Simulation summary

- RuZn4 (No. 87), (110) facet, 8.8 Å thin film: HISS (remark: doubtful: it includes the strain energy of another functional's geometry) γ_surf 1.04 J/m²
- Hf5C4N (No. 71), (010) facet, 4.6 Å thin film: optPBE-vdW (remark: doubtful: it includes the strain energy of another functional's geometry) γ_surf 2.04 J/m²
- Sc2CS (No. 194), (11-20) facet, 6.8 Å thin film: r²SCAN+rVV10 γ_surf 1.92 J/m²
- Hf2TiIrO8 (Cmm2), (100) surface, 10.0 Å film: r2SCAN meta-GGA γ_surf 1.37 J/m²
- Zr2Sn (No. 194), (10-10) facet, 8.7 Å thin film: PET-OMat-S (machine-learned potential) γ_surf 1.49 J/m²
- Ca2SnSe4 (No. 55), (010) facet, 11.7 Å thin film: HSEsol (remark: doubtful: it includes the strain energy of another functional's geometry) γ_surf 0.64 J/m²
- double perovskite Ca2ScOsO6, (010) facet, 5.6 Å thin film: r2SCAN meta-GGA (remark: not the ground state) γ_surf 1.54 J/m²
- ZrMoO4 (No. 141), (110) facet, 5.3 Å thin film: DFT (PBEsol) γ_surf 1.72 J/m²
- Cd2Hg2ZnS5 (No. 8), (010) facet, 8.1 Å thin film: DFT (PBEsol) γ_surf 0.34 J/m²
- BaPdCuSb2 (P4/nmm), (100) surface, 9.3 Å film: DFT (PBEsol) γ_surf 0.75 J/m²
- Nb2WSi2 (No. 127), (100) facet, 13.1 Å thin film: DFT (PBEsol) γ_surf 2.63 J/m²
- NiSn4 (No. 125), (100) facet, 6.3 Å thin film: DFT (PBEsol) γ_surf 0.45 J/m²
- ZrTi4 (I4/m), (001) surface, 8.3 Å film: MS-B86bl (remark: doubtful: it includes the strain energy of another functional's geometry) γ_surf 1.69 J/m²
- Co3B (Pnma), (100) surface, 10.2 Å film: HSE06 hybrid DFT (remark: doubtful: it includes the strain energy of another functional's geometry) γ_surf 2.05 J/m²
- Y2Ni2Ga (No. 71), (010) facet, 10.6 Å thin film: HSE06 hybrid DFT (remark: doubtful: it includes the strain energy of another functional's geometry) γ_surf 1.40 J/m²
- CoNi2B (Cmcm), (110) surface, 10.3 Å film: MACE-MPA-0 (machine-learned potential) γ_surf 2.69 J/m²